- RhSi (space group Pnma, orthorhombic), vacancy-assisted Co migration, substitutional on the Rh site, paired with a Rh vacancy, b < a < c setting: r2SCAN QTAIM (Bader) net atomic charge of Co at the saddle point -0.32 e, transition-state cobalt magnetic moment 0.71 μ_B, saddle-point relaxation volume -1.6 Å^3, shortest Co-Si interatomic distance at the saddle point 2.29 Å, shortest Co-Rh interatomic distance at the saddle point 2.63 Å
- uncovered (0001) face of cobalt, surface Co atom (bonded to 9 Co, and to Ru of the adsorbate; 0.1 Å above the adsorbate-free surface's top heavy atom; one of 2 alike) beside intact adsorbed (benzene)(1,3-cyclohexadiene)ruthenium, at a coverage of 1.19/nm²: r2SCAN on r2SCAN+rVV10 geometries (remark: partly dissociated, with a bond stretched by over 18%) Bader effective charge of cobalt in the ground state -0.01 e, net Bader charge of the core-ionized cobalt atom, core-hole charge included -0.11 e, local spin magnetic moment on Co in the ground state 1.88 μ_B, local spin magnetic moment on Co in the core-hole state 0.52 μ_B
- bare NiSi(010), in the setting Pnma, whose b is the shortest axis, Co atom (bonded to 3 C, and to 2 Si and 2 Ni of the surface) of intact adsorbed CoCp(CO)2, coverage 0.89 per nm²: r2SCAN on r2SCAN+rVV10 geometries (remark: the thin slab distorts; the surface is metastable, as it has a lower form; partly dissociated, with a bond stretched by over 18%) Bader effective charge of cobalt in the ground state 0.04 e, net Bader charge of the core-ionized cobalt atom, core-hole charge included 0.03 e, extra electrons in the adsorbate's Bader volumes with the core hole relative to the ground state (overestimate of charge transfer) 0.83
- an extra Co atom in amorphous SrTiO3, charge 0, mean over cells: r2SCAN (remark: a learned potential made the glass; charge or spin leaves the guest in some cells) Bader atomic charge of Co at the TS of the hop 0.71 e, total magnetic moment at the transition state of migration 1 μ_B, distance from Co to its nearest atom at the transition state of migration 1.87 Å, strain energy of the glass at the transition state of migration 2.13 eV
- clean (110) surface of RuAl, Co atom (bonded to 4 C and Co, and to 2 Al of the surface) of intact adsorbed dicobalt hexacarbonyl tert-butylacetylene, at a coverage of 1.00/nm²: r2SCAN on r2SCAN+rVV10 geometries (remark: partly dissociated, with a bond stretched by over 18%; at best metastable, as a reacted form is lower) Bader effective charge of cobalt in the ground state 0.30 e, net Bader charge of the core-ionized cobalt atom, core-hole charge included 0.24 e, extra electrons in the adsorbate's Bader volumes with the core hole relative to the ground state (overestimate of charge transfer) 0.94
- clean (10-10) surface of AlN, Co atom (in C12H10Co2O6; bonded to 6 C) of reacted dicobalt hexacarbonyl tert-butylacetylene (rearranged), at a coverage of 0.59/nm²: r2SCAN on r2SCAN+rVV10 geometries (remark: other products may be lower; less sure, as electrons probably drifted into a level that the hole pulls down) net Bader charge of the core-ionized cobalt atom, core-hole charge included 0.48 e, extra electrons in the adsorbate's Bader volumes with the core hole relative to the ground state (overestimate of charge transfer) 0.41
- an extra Co atom in phosphosilicate glass with one P to eight Si, charge +1, mean over cells' lowest sites: r2SCAN (remark: the glass is a bond-switching model) q$_{Bader}$(Co) 0.82 e, M$_{tot}$ 2 μ_B
- interstitial Co in amorphous HfSiO$_{4}$, total charge 0, sample mean over the set of cells: r2SCAN (remark: a learned potential made the glass; charge or spin leaves the guest in some cells; an electronic state is unsure) Bader atomic charge of Co at the TS of the hop 0.67 e, strain energy of the glass at the transition state of migration 1.38 eV